First-principles data

Q: What does HSE06 on r2SCAN geometries give for (01-12) cleavage through a layer of interstitial H in aluminium oxide [#167] (corundum-type structure, 2.05 H per nm² or 1 per 2 primitive cells of the plane, neutral cell, cut between atomic planes 1.35 Å apart, with O outermost on both sides) (remark: not checked against measurements; may depend on the slab's thickness)?
A: The relaxed ΔW_sep per H atom (bulk-to-surface E_seg, negative if embrittling) is -2.19 eV, the relative change in relaxed work of separation with respect to the pure crystal is -19.8 % and the ideal work of separation to form two relaxed surfaces is 2.92 J/m².